Simulation summary

Q: What does DFT-HSE06 give for In substituting for Al (In(Al)) in orthorhombic Al1 Ge1 Ni4 in #26 (substituted fraction x = 1/4)?
A: The substitution energy E_sub is 1.66 eV.

Q: What does DFT-HSE06 give for Ir substituting for Pt (Ir(Pt)) (site 3 of 5) in tetragonal Ga1 Mn3 Pt12 in #123 (dopant: Ir, 8.33%)?
A: The electronic DOS in a window of about ±0.4 eV centered on the Fermi energy is 0.463 states/eV per atom, the DOS spin polarization near E_F is 9.88 %, the net spin magnetisation per cell is 14.54 μ_B and the maximum local spin moment is 4.347 μ_B.

Task: estimate the SCAN+rVV10 result for a neutral vacant Zr site (Va(Zr)) in cubic Hf1 N1 Zr3 in #221 (cell size N_atoms = 40).
Answer: electronic DOS in a window of about ±0.4 eV centered on the Fermi energy 0.866 states/eV per atom

Q: What does DFT-PBEsol give for the (001) surface plane of monoclinic Ag1 Fe2 Pd6 in #12 (7.6 Å thick)?
A: The electronic DOS in a window of about ±0.2 eV centered on the Fermi energy is 0.737 states/eV per atom, the DOS spin polarization near E_F is -58.95 % and the maximum local spin moment is 3.393 μ_B.

Q: What does DFT-HSE06 give for the (010) surface plane of monoclinic Be2 Mg1 S3 in #9 (10.9 Å thick)?
A: The mean nearest-neighbour distance is 2.120 Å, the slab thickness d between the centres of the outermost atoms is 9.282 Å and the smallest interatomic separation is 1.998 Å.

Q: What does DFT-r2SCAN give for the (010) surface of InAuAs2 in C2/m (7.4 Å film)?
A: The work function φ is 4.62 eV.

Q: What does DFT-PBEsol give for the (11-20) surface of CaMg2AsSb in P3m1 (11.2 Å film)?
A: The calculated lowest direct band-gap energy E_dir is 0.898 eV.

Task: estimate the DFT-PBEsol result for a neutral vacant Sn site (Va(Sn)) (site 2 of 5) in monoclinic Ge9 Sn5 in #8 (cell size N_atoms = 42).
Answer: electronic DOS in a window of about ±0.4 eV centered on the Fermi energy 0.248 states/eV per atom

Q: What does vdW-DF3-opt1 give for ZrTiV2Mo4N8 in C2/m?
A: The electronic DOS in a window of about ±0.4 eV centered on the Fermi energy is 0.442 states/eV per atom.

Q: What does DFT-r2SCAN give for the (11-20) surface of Ba4N2HBr in R-3m (8.0 Å film)?
A: The ionization energy is 2.26 eV.

Q: What does HSE06+D3(BJ) give for a sheet of monoclinic Mo3 S4 Se6 W2 in #8 (thickness of 2 layers) (remark: doubtful)?
A: The ionization energy is 5.55 eV.

Task: estimate the HSE03+SOC result for Pb substituting for V in VSi2 in P3212 (1 in 9).
Answer: electronic DOS in a window of about ±0.4 eV centered on the Fermi energy 0.347 states/eV per atom

Q: What does DFT-PBEsol give for a neutral Sc-on-Al antisite (Sc(Al)) (next to 3 Al, 12 Fe and 1 Sc) in trigonal Al3 Fe8 Sc1 in #156 (cell size N_atoms = 36)?
A: The electronic DOS in a window of about ±0.4 eV centered on the Fermi energy is 1.062 states/eV per atom, the DOS spin polarization near E_F is -0.73 %, the net spin magnetisation per cell is 23.36 μ_B and the maximum local spin moment is 1.349 μ_B.

Q: What does DFT-r2SCAN give for Ti3Mn8Ga in P3m1?
A: The unit cell dimension a is 4.678 Å and the unit cell dimension c is 7.715 Å.

Task: estimate the vdW-DF result for Ba2CuAuAs2 in C2/m (remark: doubtful: it includes the strain energy of another functional's geometry).
Answer: enthalpy of mixing ΔH_mix from the P63/mmc end members BaCuAs and BaAuAs 1.965 meV/atom

Q: What does DFT-PBEsol give for Sr2Au3Ag in Cm?
A: The electronic DOS in a window of about ±0.4 eV centered on the Fermi energy is 0.324 states/eV per atom.

Task: estimate the DFT-r2SCAN result for orthorhombic Si4 Sn1 in #44.
Answer: heat of formation 0.09 eV atom⁻¹

Task: estimate the DFT-PBEsol result for a (100) film of Co3PtNi2 (about 11 Å thick (on the ordered crystal's own axes), with Pd for the outermost Ni).
Answer: electronic DOS in a window of about ±0.2 eV centered on the Fermi energy 1.093 states/eV per atom, DOS spin polarization near E_F -66.68 % and maximum local spin moment 1.936 μ_B

Task: estimate the WC result for the (111) surface plane of L12 AgCu3 in #221 (4.3 Å thick).
Answer: electronic DOS in a window of about ±0.2 eV centered on the Fermi energy 0.303 states/eV per atom

Task: estimate the PET-OMAD-S (machine-learned potential) result for Hf3Ti9Ga4N2 in Fmmm.
Answer: shear sound speed (polycrystalline) 2.514 km s⁻¹ and Debye temperature from elastic constants 338.1 K

Task: estimate the HISS result for the (100) surface plane of monoclinic Ru2 V5 in #12 (9.3 Å thick).
Answer: work function φ 3.84 eV

Q: What does DFT-r2SCAN give for a neutral vacant Bi site (Va(Bi)) (4-fold site) in orthorhombic Bi4 Hf1 Ni4 Zr2 in #42 (cell size N_atoms = 33)?
A: The mean radial displacement of the defect's first coordination shell (positive outward) is 0.012 Å and the maximum host-atom displacement Δr_max is 0.107 Å.

Q: What does DFT-PBEsol give for a (010) film of F4 Ni1 Sr1 (approximately 7 Å thick, indexed in the unit cell of the ordered structure) (remark: not the ground state)?
A: The ionization energy is 5.66 eV.

Task: estimate the DFT-PBEsol result for orthorhombic Si1 Zn1 Zr2 in #38.
Answer: electronic DOS in a window of about ±0.4 eV centered on the Fermi energy 0.667 states/eV per atom

Task: estimate the TASK result for a (100) film of As2 Cu2 Sr1 (around 11 Å in thickness, indices relative to the ordered structure's axes, outermost Cu exchanged for Ni).
Answer: work function φ 3.58 eV

Q: What does HSEsol give for the (010) surface plane of monoclinic As1 Cs1 H1 in #12 (5.6 Å thick)?
A: The calculated E_gap is 1.33 eV.

Task: estimate the DFT-r2SCAN result for the (100) surface plane of tetragonal Al1 Mg2 Na1 S4 in #121 (15.0 Å thick).
Answer: ionization energy 6.25 eV

Q: What does DFT-r2SCAN give for the (11-20) surface of LaCu2InO4 in P-3m1 (3.6 Å film)?
A: The EA is 2.90 eV.

Q: What does DFT-r2SCAN give for W substituting for vanadium (W(V)) in hexagonal N4 Nb2 Ta1 V1 in #187 (substituted fraction x = 1/4)?
A: The electronic DOS in a window of about ±0.4 eV centered on the Fermi energy is 0.111 states/eV per atom.

Task: estimate the OFR2 result for a neutral vacant Pb site (Va(Pb)) (site 1 of 3) in orthorhombic Pb5 Sn3 Te8 in #65 (cell size N_atoms = 32).
Answer: calculated energy separation between the highest filled and lowest empty states 0.000 eV

Q: What does WC give for the (100) surface plane of tetragonal As1 Ba1 Cd1 F1 in #129 (13.1 Å thick)?
A: The ionization energy is 3.39 eV.

Task: estimate the EV93 result for CaPdO3 in P6322.
Answer: ⟨ε_∞⟩ 5.069 and polarization-averaged long-wavelength refractive index 2.252